{"compound": "MgZnGeSiP4", "space_group": "I-4", "method": "GGA-PBEsol", "elastic stiffness c33 [GPa]": 110.4, "elastic stiffness c44 [GPa]": 52.77, "highest Gamma-point phonon wavenumber of the calculated cell [cm-1]": 457.4, "mixing energy relative to Zn2GeSiP4 and Mg2GeSiP4 in the I-4 structure [meV/atom]": 18.06, "Poisson's ratio (Voigt–Reuss–Hill average)": 0.285, "longitudinal acoustic velocity (polycrystalline average) [km s⁻¹]": 6.411}
{"compound": "YPtAu2", "space_group": "P4/mmm", "method": "optB86b-vdW", "volume [A^3/atom]": 19}
{"compound": "MgZn5S2Te4", "space_group": "Cm", "method": "rMGGAC", "remark": "doubtful", "hole eff. mass (directional harmonic avg.) [m_0]": 0.372}
{"compound": "Ga5Al3P8", "space_group": "P3m1", "system": "keeping the Ga5Al3As8 lattice", "method": "DSH", "calculated Eg (direct) [eV]": 2.224}